| Formula | System | Theory | Remark | ⁷¹Ga quadrupole coupling constant (C_Q) [MHz] |
|---|---|---|---|---|
| amorphous InGaZnO4 | Ga atom (bonded to 4 O; 3.85 Å from the defect) at an O vacancy holding one H (charge +1; as H on metal; the missing O was bonded to 3 In and 1 Zn; nearest metals In at 2.1 Å, In at 2.3 Å, In at 2.4 Å, Zn at 2.4 Å and Zn at 3.0 Å) | HSE06 on r²SCAN geometries | such values missed their lab check; a learned potential made the glass | -12.6 |